Calculated properties

Q: What does DFT (PBEsol) give for a sheet of In₃Se₂S (remark: doubtful)?
A: The electron affinity is 4.49 eV.

Q: What does DFT (PBE) give for a sheet of Ge₄SSeTe₂ (strained +2% along both in-plane axes) (remark: doubtful)?
A: The electron affinity is 3.94 eV.

Q: What does PBEsol+D3(BJ) give for a sheet of GaS (gallium monosulfide)?
A: The electron affinity is 3.74 eV.

Q: What does hybrid DFT (HSE06) give for a sheet of CdCl₂ (cadmium dichloride) (strained +0.8% along both in-plane axes)?
A: The electron affinity is 3.64 eV.

Q: What does DFT (PBEsol) give for a sheet of WMoSe₄ (+1.5% in-plane uniaxial strain perpendicular to the shortest lattice vector, other dimensions fixed)?
A: The electron affinity is 3.78 eV.

Q: What does vdW-DF-cx give for a sheet of Mo₂SSe₃ (uniaxial Δa/a_0 = +1.5%, with a the shortest lattice vector) (remark: doubtful)?
A: The electron affinity is 3.88 eV.

Q: What does hybrid DFT (HSE06) give for a sheet of ScSbSe₂Te (remark: doubtful)?
A: The electron affinity is 3.78 eV.

Task: estimate the DFT (PBE) result for a sheet of InSe (indium(II) selenide) (uniaxial strain of +0.8% in the sheet plane, transverse to the shortest primitive vector).
Answer: electron affinity 4.62 eV